| compound | method | remark | result |
|---|---|---|---|
| Ir(001) bonded to Cu2O(111) | r2SCAN+rVV10 with HSE06 band edges | - | barrier height Φ_Bn 1.19 eV |
| crystalline CuNi on top of a-HfSiO4, interfacial oxygen 2 nm⁻² | r2SCAN with HSE06 band edges | a learned potential made the glass; doubtful | barrier height Φ_Bp 3.504 eV |
| ScCu on ZnTe(110) | r2SCAN with HSE06 band edges | this method failed its lab check | barrier height Φ_Bn 0.72 eV; barrier height Φ_Bp 1.24 eV |
| Ti3AlC2 deposited on ZnSe(110) | r2SCAN with HSE06 band edges | this method failed its lab check | barrier height Φ_Bn 0.56 eV; barrier height Φ_Bp 1.73 eV |
| hexagonal Ru(10-10) deposited on orthorhombic Cu3Sn(001) | r2SCAN+rVV10 | - | work of separation 4.26 J/m2; shortest interfacial contact distance 2.67 angstrom; contact potential difference Φ(Ru) − Φ(Cu3Sn) 0.20 eV |
| Nb3Te deposited on Si(110) | r2SCAN meta-GGA | - | interface energy per unit area -0.02 J/m2 |
| P4/nmm LaOCl(001) on Pm-3m RuAl(100) | r2SCAN+rVV10 | an idealized interface; this method failed its lab check | frozen-ion inverse interfacial capacitance -2.8 m²/F; added EOT (electronic response only) -1.0 angstrom |
| cubic RuSi(110)/tetragonal ScVO4(101) heterojunction | r2SCAN+rVV10 with HSE06 band edges | - | VBM of RuSi relative to ScVO4 3.71 eV; CBM of RuSi relative to ScVO4 0.27 eV |
| tetragonal AlInAs2(112) [zincblende (110)]/tetragonal InGaP2(100) [zincblende (110)] heterojunction, lattice match 3 | r2SCAN+rVV10 with dielectric-dependent hybrid r2SCAN band edges | not checked against measurements | VBM of AlInAs2 relative to InGaP2 0.23 eV; CBM of AlInAs2 relative to InGaP2 -0.08 eV |
| bcc Mo(100) deposited on tetragonal AgLaOS(001) | r2SCAN+rVV10 | - | shortest interfacial contact distance 2.45 angstrom; interfacial dipole 0.49 eV |
| Ag(001) bonded to SrO-ended SrTiO3(001) | r2SCAN+rVV10 with HSE06 band edges | - | barrier height Φ_Bn 1.33 eV |
| tetragonal SrWO4(101)/trigonal SrZn2As2(10-11) heterojunction | r2SCAN+rVV10 with HSE06 band edges | - | VBM of SrWO4 relative to SrZn2As2 -4.66 eV; CBM of SrWO4 relative to SrZn2As2 0.20 eV |
| Mg(0001) bonded to Hf-ended SrHfO3(101) | r2SCAN+rVV10 | this method failed a lab check: a work of adhesion's change between two substrates | work of separation 0.96 J/m2; work of adhesion (lesser of the work of separation and twice the metal surface energy) 0.96 J/m2; wetting angle θ 64 degrees |
| TaIr3 deposited on AlN(0001) | r2SCAN meta-GGA | - | interface energy per unit area 2.70 J/m2 |
| cubic AlAs(110) deposited on orthorhombic AlInN2(100) [wurtzite (11-20)] | r2SCAN+rVV10 | - | work of separation 1.59 J/m2; shortest interfacial contact distance 1.85 angstrom; interfacial dipole 0.76 eV |
| crystalline Nb on top of a-HfO2, interfacial oxygen 4.5 nm⁻² | r2SCAN meta-GGA | a learned potential made the glass | vacuum work function of the electrode cleaved from the insulator 4.776 eV; work of separation W_sep without relaxation 2.637 J/m2 |
| HfSi2 on β-Ga2O3(100) | r2SCAN meta-GGA | - | interface energy per unit area -0.46 J/m2 |
| Pnma SrHfO3(001) on Fm-3m Ni(110) | r2SCAN+rVV10 | an idealized interface; this method failed its lab check | inverse interfacial capacitance density in the static limit -0.8 m²/F; relaxed-ion EOT penalty -0.3 angstrom |
| a-Al0.8Ca0.2O1.4/monolayer WSe2 insulator-semiconductor interface | r2SCAN with hybrid band edges | a learned potential made the glass; this method failed its lab check | electron injection barrier 1.99 eV; hole injection barrier 3.234 eV |
| La(111) bonded to LaOBr(001) | r2SCAN+rVV10 | - | interface spacing 2.63 angstrom |
| LaScO3–LaSc0.75Al0.25O3 heterointerface, strained to LaSc0.75Al0.25O3 (001) | a dielectric-dependent hybrid + spin-orbit coupling | - | VBM of LaScO3 relative to LaSc0.75Al0.25O3 -0.019 eV; calculated band gap E_g of LaScO3 6.201 eV; calculated band gap E_g of LaSc0.75Al0.25O3 6.285 eV |
| Au(001) bonded to Si2N2O(110) | r2SCAN+rVV10 with HSE06 band edges | - | barrier height Φ_Bn 4.52 eV |
| cubic GaAs(100) deposited on tetragonal ZnSnP2(100), lattice match 2 | r2SCAN+rVV10 | - | shortest interfacial contact distance 2.36 angstrom |
| tetragonal PdS(001)/cubic PbSe(100) heterojunction | r2SCAN+rVV10 with HSE06 band edges | - | VBM of PdS relative to PbSe -0.86 eV |
| rhombohedral BaTiO3(11-20) deposited on orthorhombic Sr2SnS4(010) | r2SCAN+rVV10 | - | work of separation 0.99 J/m2; shortest interfacial contact distance 2.45 angstrom; interfacial dipole -0.29 eV |
| crystalline Ta on top of a-Al2O3, interfacial oxygen 4.5 nm⁻² | r2SCAN meta-GGA | a learned potential made the glass; this method failed its lab check | effective work function of the metal on the dielectric 3.962 eV |
| fcc Au(100) deposited on orthorhombic Sc2S3(001) | r2SCAN+rVV10 | this method failed a lab check: work of separation | work of separation 0.99 J/m2 |
| F-43m BeTe(100) on F-43m GaAs(100), fit 2 | r2SCAN+rVV10 | this method missed its lab check | CBM of BeTe relative to GaAs 1.23 eV |
| trigonal HfS2(0001) deposited on zinc-blende AlSb(110) | r2SCAN+rVV10 | - | work of separation 0.20 J/m2; shortest interfacial contact distance 3.48 angstrom; interfacial dipole 0.27 eV |
| amorphous Ta0.6Dy0.4O2.1 on 4H-SiC | dielectric-dependent PBE0 | a learned potential made the glass; 4f levels left out | calculated dielectric film band gap (E_g) 5.956 eV |
| crystalline Mo3Au on top of a-ZrO2, interfacial oxygen 4.5 nm⁻² | r2SCAN meta-GGA | a learned potential made the glass | vacuum work function of the electrode cleaved from the insulator 5.641 eV; work of separation W_sep without relaxation 2.965 J/m2 |
| Mo3Si deposited on c-BN(110) | r2SCAN with HSE06 band edges | this method failed its lab check | barrier height Φ_Bn 2.64 eV; barrier height Φ_Bp 3.14 eV |